Ca-Mg-Cu compound Ca2Mg2Cu, film with its surfaces parallel to the (11-20) planes, ca. 8 Å thick, in the ordered crystal's own setting; DFT (PBEsol); lattice constant a: 6.119 Å; b lattice parameter: 8.039 Å; average nearest-neighbor distance: 2.782 Å; z_max − z_min of the atomic positions: 5.269 Å
hafnium tungsten nitride (HfW3N2) (space group P4mm), neutral vacancy on the tungsten sublattice (site 2 of 3), 24 atoms/cell; DFT (r2SCAN); largest host-atom relaxation distance: 0.061 Å
BaMgAu2Al2 (space group P-3m1), (11-20) surface, 6.7 Å film; hybrid DFT (HSE06); DOS within ~0.2 eV of EF: 0.561 states/eV per atom
tantalum tungsten boride (Ta2WB6) (space group R-3m); WC; cell volume per atom: 9 Å³ per atom
Sc-Ru-Rh-Sn compound Sc4RuRh2Sn (space group R-3m); hybrid DFT (HSE06); DOS within ~0.4 eV of EF: 0.356 states/eV per atom
Cs2TeI4 (space group I4/mmm); RS-DDH; calculated maximum gap around the Fermi energy: 3.348 eV; calculated ε(lowest unoccupied) − ε(highest occupied): 3.348 eV
silver zinc vanadium oxide (AgZnVO4) (space group I-4), (100) surface plane, 12.6-Å-thick slab; mBEEF (remark: doubtful: it includes the strain energy of another functional's geometry); surface energy γ: 0.5 J m⁻²
Sr-Rh-Ga compound SrRh2Ga2 (space group I4/mmm), neutral vacancy on the gallium sublattice, 25 atoms/cell; r2SCAN+SOC; DOS within ~0.4 eV of EF: 0.339 states/eV per atom